Within LDA, cation-codoped polar orthorhombic HfO$_{2}$ containing Al (12.5% of cation sites) and Nb (12.5% of cation sites) (no applied stress, random alloy modelled by one Hf$_{24}$Al$_{4}$Nb$_{4}$O$_{64}$ SQS, single-domain, axis convention: 1 the longest axis, 3 parallel to P on the fluorite-referenced branch) (remark: not checked against measurements; uncertain, as one strain is very soft) is found to have a piezo coefficient d33 of -2.2 pm/V, a piezo coefficient d31 of -6.8 pm/V, a piezo coefficient d32 of -1.5 pm/V, a piezo coefficient d15 of -4.6 pm/V and a piezo coefficient d24 of 11.3 pm/V.

Within r²SCAN, ytterbium-doped wurtzite AlN (33.3% of cation sites) (fully relaxed Al$_{32}$Yb$_{16}$N$_{48}$ supercell, one special quasi-random structure) (remark: the same calculation in r2SCAN+rVV10 missed its lab check) is found to have a kt2 (electromechanical coupling) of 15.1 %.

Mo on Cd's site in wurtzite CdSe (P63mc) was studied in r2SCAN+rVV10 (remark: the spin is unsure), where its number of unpaired spins in charge state +2 equals 2, its number of unpaired spins in charge state +1 equals 3, its number of unpaired spins in charge state 0 equals 4, its on-site magnetic moment of Mo in the +2 charge state, integrated over the PAW sphere equals 1.65 μB, its on-site magnetic moment of Mo in the +1 charge state, integrated over the PAW sphere equals 2.37 μB and its on-site magnetic moment of Mo in the 0 charge state, integrated over the PAW sphere equals 3.05 μB.

the gas-phase reaction TeH(OMe) → TeH2 + HCHO was studied in CCSD(T)//PBE0-D3(BJ) (remark: not checked against measurements), where its enthalpy of reaction at 298 K equals 18.5 kJ/mol.

La$_{2}$Rh$_{3}$Si$_{5}$ (No. 72) (crystal structure from r2SCAN, cell edges c, a, b in order of increasing length) was studied in r2SCAN + spin-orbit coupling + Boltzmann transport with a constant mean free path (remark: the same calculation in r2SCAN missed its lab check), where its ordinary Hall effect (OHE) coefficient in a weak a-axis magnetic field at 295 K (negative for electrons) equals -4.04 ×10⁻¹⁰ m³/C, its ordinary Hall coefficient R$_{0}$ at 295 K in a weak field parallel to b (negative for electron-like carriers) equals -3.44 ×10⁻¹⁰ m³/C, its normal Hall coefficient at 295 K in a weak magnetic field parallel to c (negative for n-type conduction) equals -4.95 ×10⁻¹⁰ m³/C and its ordinary Hall coefficient R$_{0}$ in the weak-field limit at 295 K, averaged over directions (negative for electron-like carriers) equals -4.14 ×10⁻¹⁰ m³/C.

Within LAK on r2SCAN geometries, an O atom (bonded to 2 In, 1 Ga and 1 Zn; to 1 In, 1 Ga and 1 Zn without the defect; 3.65 Å from the defect) at an O vacancy holding one H (charge -1; as H on metal; the missing O was bonded to 1 In, 1 Ga and 1 Zn; nearest metals Ga at 1.6 Å, In at 2.2 Å, Zn at 2.9 Å, In at 3.3 Å and In at 3.5 Å) in amorphous oxide with a metal composition of In:Ga:Zn = 5:1:6 (remark: such values missed their lab check; a learned potential made the glass; it may ionize in a larger cell; metals trap two of the electrons, and in HSE06 such forms are almost never as stable as charge +1) is found to have a ¹⁷O quadrupole coupling constant (C_Q) of 3.52 MHz.

an intermediate formed when HfI4 undergoes gas-phase ligand exchange with AlCl3 to yield HfClI3 and AlCl2I (singlet, with both the old and the new bonds) was studied in ωB97X-D3(BJ), where its r_Hf–I (bond cleaved in the reaction) equals 3.01 Å, its MBO of the Hf–I bond that breaks in the reaction equals 0.52, its r_Al–Cl (bond cleaved in the reaction) equals 2.18 Å, its MBO of the Al–Cl bond that breaks in the reaction equals 0.89, its Hf–Cl separation for the bond created by the reaction equals 2.70 Å and its Mayer bond index of the Hf-Cl bond that the reaction creates equals 0.42.

The reaction O-H* + MoCl5 → O-MoCl4* + HCl at a full inhibitor layer of acetylacetone (enol) (bound by Hacac + OH* → C5H7O2* + H2O; 2.0 per nm²), less one molecule per cell, on a-TiO$_{2}$ slab with 4.1 surface OH per nm² (in-plane cell area 1.46 nm²) was studied in r2SCAN+rVV10 (remark: one patch of a glass that a learned potential made), where its d$_{TS}$(H–Cl), reacting atoms equals 1.33 Å, its d$_{TS}$(Mo–O), reacting atoms equals 1.74 Å, its r$_{TS}$(O–H), shortest of 3 reacting contacts equals 0.98 Å, its d(O–H)_TS, longest of 3 reacting pairs equals 2.68 Å and its d$_{TS}$(Mo–Cl), reacting atoms equals 3.29 Å.